{"formula": "In-Ga-O in the amorphous phase (In:Ga at. ratio 1:1)", "case": "O atom (bonded to 3 In and 1 Ga at 1.93 to 2.57 Å), quenched sample no. 2, free of defects", "xc": "HSE06 on r²SCAN geometries", "remark": "such values missed their lab check; a learned potential made the glass", "¹⁷O C_Q [MHz]": -2.86}
{"formula": "cubic BAs", "sg": "#216", "case": "Zn substitutional on B, charge -1, defect conc. 1E20 cm-3, w/o free-carrier scattering", "xc": "PBEsol (partly with r²SCAN force constants) + T-matrix and Boltzmann transport", "remark": "the same calculation in r2SCAN missed its lab check on dopants that give free carriers", "mean phonon-defect scattering rate τ⁻¹ at a frequency of 1.5 THz [ns⁻¹]": 0.39, "mean phonon-defect scattering rate τ⁻¹ at a frequency of 2 THz [ns⁻¹]": 1.7, "mean phonon-defect scattering rate τ⁻¹ at a frequency of 3 THz [ns⁻¹]": 89, "mean phonon-defect scattering rate τ⁻¹ at a frequency of 4 THz [ns⁻¹]": 85, "mean phonon-defect scattering rate τ⁻¹ at a frequency of 6 THz [ns⁻¹]": 53, "mean phonon-defect scattering rate τ⁻¹ at a frequency of 8 THz [ns⁻¹]": 34}
{"formula": "SrPd2P2", "sg": "#139", "case": "after r2SCAN structural relaxation", "xc": "LAK + Boltzmann transport with a constant relaxation time", "remark": "the same calculation in r2SCAN missed its lab check on Hall coefficients for a constant mean free path; the mean Hall coefficient's sign depends on the scattering that is assumed", "low-field ordinary Hall constant at 295 K for a field applied along the a direction (positive if hole-like) [×10⁻¹⁰ m³/C]": -0.406, "low-field ordinary R_H (295 K, H ∥ c) [×10⁻¹⁰ m³/C]": 0.334, "directionally averaged low-field Hall coefficient R_0 at T = 295 K [×10⁻¹⁰ m³/C]": -0.160}
{"formula": "O atom loss from gaseous RhOBr2 to form RhBr2", "xc": "PBE0-D3(BJ)//ωB97X-D3(BJ)", "remark": "not checked against measurements", "bond strength (BDE, 0 K) [eV]": 3.47}
{"formula": "8-formula-unit perovskite SrTiO3 cell containing 1 Bi and 1 Li in place of Sr atoms", "case": "lowest arrangement found, stress-free, space group P4mm, pseudocubic axes a ≤ b ≤ c, single domain at 0 K and fixed strain", "xc": "r²SCAN+rVV10 with PBEsol's Born charges and ε∞", "remark": "this method missed its lab check; the cell is polar, so this may be a frozen ferroelectric's response; omits the quantum motion that keeps real SrTiO3 non-polar", "orientationally averaged static dielectric constant": 75.2, "ε_a(0)": 98.7, "static permittivity in the b direction": 98.7, "static permittivity ε_c": 28.0}
{"formula": "bare Cu(111)", "case": "reaction MoO2Cl2 → MoOCl2* + O* (dissociative adsorption), 0.88 nm² cell", "xc": "rev-vdW-DF2//r²SCAN+rVV10", "remark": "not checked against measurements; a structure isn't fully relaxed", "reaction energy relative to the separated reactants [eV]": 0.15}
{"formula": "the gas-phase reaction SiH3(NHiPr) → SiH2 + iPrNH2", "xc": "ωB97M-V//PBE0-D3(BJ)", "remark": "not checked against measurements", "ΔH‡ (298 K), one step [kJ mol⁻¹]": 285.9, "ΔG‡ (298 K, 1 bar), one step [kJ mol⁻¹]": 288, "ΔG‡ (500 K, 1 bar), one step [kJ mol⁻¹]": 289, "ΔG‡ (700 K, 1 bar), one step [kJ mol⁻¹]": 290}
{"formula": "Si(001)-(2×1) with SB steps having rebonded edges and H passivation away from the reaction site", "case": "reaction AsH2* + H* → AsH* + H2(g) (elimination from an adsorbed fragment; the group's H leaves with the other site's H) at two neighbouring rebonded atoms at a step's foot (Si-AsH2 and Si-H), periodic surface cell, 4.73 nm²", "xc": "rev-vdW-DF2//r²SCAN+rVV10", "remark": "not checked against measurements", "energy of reaction to the separated products, best of the sites examined [eV]": 1.02}
{"formula": "rock salt GaN with Ca on 4.17% of the cation sites and Nb on 2.08% of the cation sites", "case": "stress-free, one quasi-random Ga45Ca2NbN48 cell", "xc": "r²SCAN+rVV10", "remark": "not checked against measurements", "a-axis lattice parameter [Å]": 4.247}
{"formula": "Al3Sc", "sg": "#221", "case": "Fe substitutional on Sc, chemical potentials bounded by the elemental phases or spontaneous vacancy formation, competing compounds not considered", "xc": "optB86b-vdW on r²SCAN geometries", "remark": "not checked against measurements", "dissolution energy of Fe from bulk Fe (Al-rich) [eV]": 0.54, "dissolution energy of Fe from bulk Fe (Sc-rich) [eV]": 2.46}
{"formula": "LuRh3B2", "sg": "#191", "case": "(11-20)-oriented single crystal, current in the (11-20) plane at 90° to [0001], completely diffuse boundary scattering at the surfaces", "xc": "r²SCAN + a Boltzmann size-effect model", "remark": "not checked against measurements; its bulk resistivity comes from a calculation that missed its lab check", "film resistivity ρ at t = 5 nm, T = 295 K [μΩ-cm]": 123, "film resistivity ρ at t = 10 nm, T = 295 K [μΩ-cm]": 105, "film resistivity ρ at t = 20 nm, T = 295 K [μΩ-cm]": 96.4}
{"formula": "OH⁻-induced splitting of Ge(OH)3-SnH3 (GeSn model cluster) at its Ge–Sn bond under aqueous conditions", "case": "3 additional explicit water molecules, 1 M etchant, associative mechanism", "xc": "r²SCAN-D4/SMD//B3LYP-D4", "remark": "this method missed its lab check", "relative Gibbs energy of the post-reaction complex (25 °C, separated reactants as zero) [kJ mol⁻¹]": 13.2}
{"formula": "4H-SiC", "case": "Ti substitutional on C, 4H crystal, +2 charged defects at 1E20 cm^-3, Ti relaxes away from the C h-site, interstitial-like with an adjacent vacancy, no scattering by free electrons or holes", "xc": "HSE06 (partly with r²SCAN force constants) + T-matrix and Boltzmann transport", "remark": "the same calculation in r2SCAN missed its lab check on dopants that give free carriers; the defect's scattering is probably a little low; from a small supercell, whose images affect the defect strongly", "mean phonon-defect scattering rate τ⁻¹ at a frequency of 2 THz [ns⁻¹]": 0.57, "mean phonon-defect scattering rate τ⁻¹ at a frequency of 3 THz [ns⁻¹]": 4.0, "mean phonon-defect scattering rate τ⁻¹ at a frequency of 4 THz [ns⁻¹]": 28, "mean phonon-defect scattering rate τ⁻¹ at a frequency of 6 THz [ns⁻¹]": 120, "mean phonon-defect scattering rate τ⁻¹ at a frequency of 8 THz [ns⁻¹]": 240, "mean phonon-defect scattering rate τ⁻¹ at a frequency of 12 THz [ns⁻¹]": 210}
{"formula": "otherwise Cl-covered Si(001)-2×1", "case": "reaction CH3* + H* → CH4(g) (recombinative desorption) at the two atoms of one dimer (Ge-CH3 and Ge-H), 2.36 nm² cell", "xc": "r²SCAN+rVV10", "change in outward dipole moment per cell from the initial surface to the transition state [e Å]": 0.07, "Hirshfeld (stockholder) charge of the reacting H atom in the transition structure [e]": 0.03, "Hirshfeld (stockholder) charge of the reacting C atom in the transition structure [e]": -0.15, "Δμ_z per cell (z outward, surface after the step minus surface before, any gaseous product removed) [e Å]": -0.13}
{"formula": "gaseous GaCl2(NHtBu)", "case": "name: (tert-butylamido)dichlorogallium", "xc": "r²SCAN-D4//ωB97X-D3(BJ)", "remark": "not checked against measurements; the ion is at best metastable", "AIE [eV]": 8.40}
{"formula": "amorphous Si3N4 with 4.3 NH2 and 4.3 NH per nm²", "case": "reaction N-H* + Mo(NtBu)2(NMe2)2 → N-Mo(NtBu)2(NMe2)* + HNMe2 (Mo(NtBu)2(NMe2)2 = bis(tert-butylimido)bis(dimethylamido)molybdenum) at a full inhibitor layer of acetic acid (bound by AcOH + NH2* → C2H3O2* + NH3; 4.3 per nm²), 1.16 nm² cell, gas at 10 Pa", "xc": "transition-state theory on HSE06-D3(BJ)//r²SCAN+rVV10", "remark": "not checked against measurements; an unconfirmed saddle; crowded by its periodic images; its edge-sharing tetrahedra may be unusually reactive; one patch of a glass that a learned potential made; the slab has a lower form; with estimated vibrations", "log₁₀ of the net reaction rate per surface site (s⁻¹) at 150 °C, side reactions ignored": -22.4, "log₁₀ of the net reaction rate per surface site (s⁻¹) at 250 °C, side reactions ignored": -19.2, "log₁₀ of the net reaction rate per surface site (s⁻¹) at 350 °C, side reactions ignored": -16.9}
{"formula": "Ta(NMe2)5 adsorbed on a free monolayer of WSe2", "case": "associative (non-dissociative) adsorption at 0.66 nm⁻²", "xc": "r²SCAN+rVV10", "substrate deformation energy E_def,sub [eV]": 0.00, "E(adsorbate in adsorbed geometry) − E(relaxed free adsorbate) [eV]": 0.06, "adsorbate-surface interaction energy relative to the deformed fragments [eV]": -0.84, "nonlocal correlation contribution to the adsorption energy (dispersion) [eV]": -0.68}
{"formula": "bare Ru(0001)", "case": "reaction [C2H5O]* + Hf(NMe2)4 → NMe2* + [C2H5O]Hf(NMe2)3 (Hf(NMe2)4 = tetrakis(dimethylamido)hafnium) at a full inhibitor layer of ethanol (bound by EtOH → C2H5O* + ½ H2; 5.7 per nm²), less one molecule per cell,, 1.57 nm² cell, gas at 10 Pa", "xc": "transition-state theory on optB88-vdW//r²SCAN+rVV10", "remark": "not checked against measurements; from a constrained structure, not a true saddle; the top may be a constrained point on the way into the layer; with estimated vibrations", "lg(k/s⁻¹) for the reaction starting from the adsorbed state, 250 °C": -1.3}
{"formula": "clean TiN(100) vs. a-SiO2 with 4.1 OH/nm²", "case": "initial uptake of (cyclopentadienyl)tris(dimethylamido)hafnium with no inhibitor, partial pressure of the precursor: 10 Pa", "xc": "transition-state theory on optB88-vdW//r²SCAN+rVV10 (no better than guessing on published processes)", "remark": "r2SCAN+rVV10 missed its lab check on sticking probabilities; first steps on ideal surfaces, not a film's selectivity; one patch of a glass that a learned potential made; the limits are for a further step that takes 1 s or no time; the slab has a lower form; this approach missed its lab check on selectivity; uptake on TiN(100) may be too high", "lower-bound estimate of the decadic logarithm of the uptake-rate ratio of TiN(100) to SiO2 at 250 °C": -4.2, "lower-bound estimate of the decadic logarithm of the uptake-rate ratio of TiN(100) to SiO2 at 350 °C": -7.3, "upper bound on log10(r_TiN(100)/r_SiO2) at 250 °C": -1.4, "upper bound on log10(r_TiN(100)/r_SiO2) at 350 °C": -2.8}
{"formula": "CCO* → C2* + O* on Ir(211)", "xc": "RPBE//rev-vdW-DF2", "activation energy from the adsorbed reactant [eV]": 1.82}
{"formula": "vacuum-separated HfO2 (100) slab containing 8 cation planes and constructed from the non-centrosymmetric orthorhombic structure (space group Pca2_1)", "case": "P ∥ c, 2 H2O(ads) per face, 25 Å² cell", "xc": "one-shot HSE06 on r²SCAN+rVV10 orbitals and geometries", "remark": "not checked against measurements; sensitive to the arrangement of H; the k-mesh can miss a band edge", "mean electron affinity χ of the two faces, referenced to the bulk conduction band minimum [eV]": 0.76}
{"formula": "gas-phase reaction Hf(NCO)(NMe2)3 → Hf(NMe2)3 + NCO", "xc": "PBE0-D3(BJ)", "remark": "not checked against measurements", "bond dissociation energy at 298 K (as an enthalpy) [kJ mol⁻¹]": 540.7, "reaction entropy at 298 K and 1 bar [J/(mol K)]": 168}
{"formula": "an interstitial N2 molecule in amorphous InGaZnO4 (cooled at 270 K/ps)", "case": "at a site beside a void where it rests at charge 0 as an N2 molecule, with N bonded to Zn at 2.41 Å, and N bonded to no metal, Fermi level at the conduction band minimum, against N2 gas", "xc": "DD-PBE0", "remark": "a learned potential made the glass; not checked against measurements; without dispersion; one site in one model; includes a lasting rearrangement of the glass", "defect formation energy, q = 0 [eV]": 1.45}
{"formula": "TiF on Al-terminated Al3Ti(110)", "xc": "rev-vdW-DF2", "remark": "this method missed its lab check", "formation energy referenced to solid Ti and gas-phase HF and H2 [eV]": -1.55}